Computed values

Formula & Space group & experimental value & Theory & Result \\
\hline
Ta6Cr7 & R-3m & - & GGA-PBE & density 12.53 g/cm³; mean distance to the nearest neighbour 2.591 Å; lattice constant a 4.907 Å; lattice constant c 27.65 Å; mean distance from the Ta site to its first shell of neighbours 2.935 Å \\
SrReSbBi & I4/mmm & - & GGA-PBEsol & density 9.693 g/cm³; mean distance to the nearest neighbour 2.961 Å; lattice constant a 4.270 Å; lattice constant c 22.72 Å; mean distance from the Sr site to its 12 nearest neighbours 3.469 Å \\
ordered Hg0.2Zn0.8S0.8Se0.2 & R3m, No. 160 & - & GGA-PBEsol & density 5.286 g/cm³; mean distance to the nearest neighbour 2.352 Å; lattice constant a 3.890 Å; lattice constant c 48.14 Å; mean distance from the Hg site to its 4 nearest neighbours 2.506 Å \\
Ta4WC5 (tantalum tungsten carbide) & R-3m, No. 166 & - & r²SCAN & density 14.61 g/cm³; mean distance to the nearest neighbour 2.219 Å; lattice constant a 3.146 Å; lattice constant c 38.47 Å; mean distance from the W site to its 6 nearest neighbours 2.202 Å \\
InBr3 (indium tribromide) & R-3c, No. 167 & InBr3 (monoclinic, C2/m): density 4.74 g/cm³ & r²SCAN & density 4.945 g/cm³; mean distance to the nearest neighbour 2.710 Å; lattice constant a 6.707 Å; lattice constant c 18.33 Å; mean distance from the Br site to its 2 nearest neighbours 2.710 Å \\
NbN (niobium(III) nitride) & Fm-3m, No. 225 & density 8.43 g/cm³ (B1 (NaCl)), a = 4.394 Å (NaCl type, 298 K) & GGA-PBEsol & density 8.504 g/cm³; lattice constant a 4.371 Å; mean distance from the Nb site to its 6 nearest neighbours 2.185 Å \\
Lu2InN3 (lutetium indium nitride) & Immm, No. 71 & - & GGA-PBE & density 10.54 g/cm³; mean distance to the nearest neighbour 2.349 Å; lattice constant a 3.367 Å; lattice constant b 4.755 Å; lattice constant c 9.977 Å; mean distance from the Lu site to its 6 nearest neighbours 2.359 Å \\
CoPt2NiSi4 (cobalt platinum nickel silicide) & Pm, No. 6 & - & r²SCAN & density 9.627 g/cm³; mean distance to the nearest neighbour 2.319 Å; lattice constant a 5.278 Å; lattice constant b 3.455 Å; lattice constant c 5.865 Å; β of the conventional cell 90.51 ° \\